Simulation summary

* KMgI$_{3}$ in P6$_{3}$/mmc, no. 194: r2SCAN+rVV10 calculated bandgap 3.2 eV